DFT results

Crystal, Space group, Method, Result
monoclinic Cs2Tl2MnCl6, #12, r2SCAN+U+rVV10, magnetic polarization J 0.16 T
triclinic C2H6MnO6P2, #2, r2SCAN+rVV10, magnetic polarization J 0.36 T
rhombohedral AmI3, #148, r2SCAN+rVV10, magnetic polarization J 0.40 T; degree of spin polarisation at the Fermi energy 100 %
hexagonal Rb3CoO3, #176, r2SCAN+U, magnetic polarization J 0.29 T
rhombohedral RbV(SO4)2, #148, r2SCAN+U, magnetic polarization J 0.14 T
CuAu2F12, C2/c, DFT (r2SCAN), magnetic polarization J 0.061 T
rhombohedral Ra2SrReO6, #148, DFT (r2SCAN), magnetic polarization J 0.072 T
orthorhombic CuPt2RhO6, #65, DFT (r2SCAN), magnetic polarization J 0.17 T; degree of spin polarisation at the Fermi energy -86 %
La15FeGe9, P63mc, DFT (r2SCAN), magnetic polarization J 0.020 T; degree of spin polarisation at the Fermi energy 11 %
hexagonal K5Np3O12, #189, DFT (r2SCAN), magnetic polarization J 0.068 T; degree of spin polarisation at the Fermi energy 100 %
tetragonal Ni3S2, #113, DFT (r2SCAN), magnetic polarization J 0.051 T; degree of spin polarisation at the Fermi energy -8 %
tetragonal Ba5Mg4In4, #87, DFT (r2SCAN), magnetic polarization J 0.016 T; degree of spin polarisation at the Fermi energy -31 %
monoclinic Na3NpBr6, #14, r2SCAN+U, magnetic polarization J 0.15 T
Au2TiAl, P4/mmm, DFT (r2SCAN), magnetic polarization J 0.20 T; degree of spin polarisation at the Fermi energy 21 %
tetragonal RhPt9Al2, #123, DFT (r2SCAN), magnetic polarization J 0.15 T; degree of spin polarisation at the Fermi energy -19 %
rhombohedral ordered Hf0.75Ti0.25Fe2, #160, DFT (r2SCAN), magnetic polarization J 0.99 T; degree of spin polarisation at the Fermi energy -5 %
cubic Sr2FeSnO6, #225, r2SCAN+U, magnetic polarization J 0.37 T; degree of spin polarisation at the Fermi energy 100 %
hexagonal LaMn6As4, #187, DFT (r2SCAN), magnetic polarization J 0.045 T; degree of spin polarisation at the Fermi energy 8 %
Y4UAs5, I4/m, DFT (r2SCAN), magnetic polarization J 0.12 T; degree of spin polarisation at the Fermi energy 54 %
triclinic BaCr(BO3)2, #2, r2SCAN+U, magnetic polarization J 0.20 T
monoclinic RbCeSi2O6, #15, r2SCAN+U, magnetic polarization J 0.081 T
monoclinic AgNiTiS3, #11, DFT (r2SCAN), magnetic polarization J 0.084 T; degree of spin polarisation at the Fermi energy -70 %
Eu3NpO7, P-1, DFT (r2SCAN), magnetic polarization J 1.34 T; degree of spin polarisation at the Fermi energy 100 %
monoclinic Sr3ZnIrO6, #15, DFT (r2SCAN), magnetic polarization J 0.078 T
rhombohedral NiFe3Sn2(PO4)6, #146, r2SCAN+U, magnetic polarization J 0.053 T
monoclinic LiMn2F6, #5, r2SCAN+U, magnetic polarization J 0.97 T
Ni7PdPt4, P-1, DFT (r2SCAN), magnetic polarization J 0.58 T; degree of spin polarisation at the Fermi energy -72 %
rhombohedral NaCd2PuO6, #146, DFT (r2SCAN), magnetic polarization J 0.085 T
CuMg30CrO32, P4/mmm, r2SCAN+U, magnetic polarization J 0.059 T
tetragonal Pd3Cu, #139, DFT (r2SCAN), magnetic polarization J 0.13 T; degree of spin polarisation at the Fermi energy -50 %
orthorhombic FeRhPt2, #65, DFT (r2SCAN), magnetic polarization J 0.95 T; degree of spin polarisation at the Fermi energy -8 %
triclinic V3Mo(PO4)6, #1, r2SCAN+U, magnetic polarization J 0.080 T